Simulation summary

Compound & Space group & Method & Result \\
\hline
YBiO$_{4}$ & P2/c & r²SCAN & total magnetic moment per atom 0.00 μB/atom \\
Li$_{2}$MgCdAs$_{2}$ & P-4m2 & r2SCANh & theoretical smallest valence-to-conduction band separation at the same k-point 1.80 eV; volumetric mass density 4.17 g/cm³; formation energy ΔE$_{cp}$ relative to the most competing phases 2 meV atom⁻¹ \\